Simulation summary

Formula	Space group	Case	Method	Remark	Result
monoclinic HfO2	-	Ta_i center, net magnetization 1 μB (q = +4), 0 μB (q = +3)	HSE	the spin is unsure; an unsure charge correction; such values missed their lab check	structural relaxation energy of the q = +4 state from the atomic positions of the q = +3 state 0.79 eV; Huang–Rhys factor S for relaxation in charge state +4 from the geometry of charge state +3 18; accepting-mode phonon energy ħΩ for charge state +4, along the +4/+3 configuration coordinate 36 meV; structural relaxation energy of the q = +3 state from the atomic positions of the q = +4 state 0.77 eV; Huang–Rhys factor S for relaxation in charge state +3 from the geometry of charge state +4 18; accepting-mode phonon energy ħΩ for charge state +3, along the +4/+3 configuration coordinate 34 meV
the reaction CHC* → C2* + H* on Al/Sc-terminated Al3Sc(111)	-	-	rev-vdW-DF2	the surface itself rearranges	length of the breaking C-H bond in the transition state 1.58 Å; ν_imag of the transition state (magnitude, slab frozen) 1075 cm^-1; transition-state net Bader charge of the adsorbate -3.04 e; zero-point energy correction to the forward activation energy -0.13 eV
one Na atom on free-standing monolayer 1H-MoSe2 with one Mo vacancy	-	-	RPBE on r2SCAN+rVV10 geometries	the same calculation in r2SCAN+rVV10 missed its lab check	−ΔE_ads at the most stable site, relative to the free atom 2.04 eV; saddle-point energy for permeation relative to the free atom -1.08 eV; energy at the global minimum site vs. adatom on the pristine sheet -1.50 eV; energy at the top of the pass-through path measured from the adatom state on the pristine monolayer -0.54 eV
low-density a-InGaZnO4 model with ρ = 5.53 g·cm⁻³	-	O atom (bonded to 3 In; 3.23 Å from the defect) at an O vacancy holding one H (charge +1; as H on metal; the missing O was bonded to 2 In and 1 Ga; nearest metals Ga at 2.0 Å, In at 2.1 Å, In at 2.7 Å, Ga at 3.0 Å and Zn at 3.3 Å)	r²SCAN	not checked against measurements; a learned potential made the glass; without the cell's charged background, about 0.2 eV higher per unit of positive charge; with the core hole its sign may differ	initial-state oxygen 1s core-electron binding energy minus its mean value in the film without defects -0.69 eV; initial-state O 1s core-level shift (CLS) from the same atom's binding energy in the pristine structure 0.08 eV
Bi4Pt3La3	I-43d	r²SCAN geometry	r2SCAN + spin-orbit coupling	without dispersion, so weakly bound layers or chains may lie too far apart	Sharvin conductance per unit area through the (001) plane 0.136 ×10¹⁵ S/m²; Sharvin conductance per unit area through the (110) plane 0.134 ×10¹⁵ S/m²; Sharvin conductance per unit area through the (111) plane 0.137 ×10¹⁵ S/m²
4H-SiC	P63mc	interstitial W, 4H polytype, charge +3, spin 1/2, about Cs symmetry, nucleus: C with 4 Si at 1.89 to 2.04 Å and 1 W at 2.17 Å, 2.17 Å from the atom with the most spin, mean of 2 alike	PBEsol on HSE06 geometries	-	isotropic ¹³C hyperfine coupling constant 0.58 MHz; dipolar ¹³C hyperfine coupling constant T (A∥ = a_iso + 2T) 5.06 MHz; spin-up minus spin-down electron count in the atom's Voronoi cell 0.055 electrons
gaseous Ti(NHMe)(OMe)3⁻	-	doublet, anion of: trimethoxo(methylamido)titanium	ωB97X-D3(BJ)	-	Hirshfeld charge on Ti 0.45 e; Hirshfeld charge on the methylamido ligand -0.33 e; lowest Hirshfeld group charge among the methoxy ligands -0.39 e; max. Hirshfeld charge per OMe ligand -0.37 e; Hirshfeld atomic spin population of titanium 0.89; Hirshfeld spin population on the methylamido ligand 0.04
dissociative ionization of gas-phase AlCl(OSiH3) by electron impact to give Al(OSiH3)⁺ + Cl + 2e⁻	-	-	CCSD(T)//ωB97X-D3(BJ)	not checked against measurements	thermochemical threshold at 0 K 11.84 eV
AlTi2N MAX phase	-	monocrystalline with (0001) top facet, current flow along [11-20], zero surface specularity	r2SCAN + a Boltzmann size-effect model	not checked against measurements; its bulk resistivity comes from a calculation that missed its lab check	ρ(295 K) of a square wire, w = h = 5 nm 36.4 micro-ohm cm; ρ(295 K) of a square wire, w = h = 10 nm 25.9 micro-ohm cm; ρ(295 K) of a square wire, w = h = 20 nm 20.6 micro-ohm cm
SiH(NMe2)3 adsorbed on Ge(100)-(2×1), with one Cl on each dimer atom	-	molecularly adsorbed at 0.78 per nm²	RPBE-D3//r2SCAN+rVV10	not checked against measurements; the gap nearly closes, so it's sensitive to the cell and method	binding energy to the surface (negative if bound) -0.49 eV
carbon-depositing step CH2C* → CH2* + C* on the (111) face of rhodium	-	-	r2SCAN+rVV10//rev-vdW-DF2	not checked against measurements; the slab's lower magnetic state isn't used	energy change of the surface reaction, each species adsorbed on its own 0.33 eV
the aqueous cleavage of the Si-O bond of Si(OH)-O at a corner of the cage Si4O6, whose other corners bear H (a cluster model of SiO2) by acid hydrolysis with H3O⁺	-	3 further explicit waters, etchant at 1 mol/L, associative path	PBE0-D3(BJ)/SMD//B3LYP-D4	this method missed its lab check; probably too high, as the hydronium must stay beside the bond	ΔG‡ at 25 °C (maximum rise in G from the reactants or any prior minimum) 68.6 kJ/mol; base-10 logarithm of the per-bond Eyring rate in s⁻¹ at 25 °C and an etchant concentration of 1 mol L⁻¹ 0.8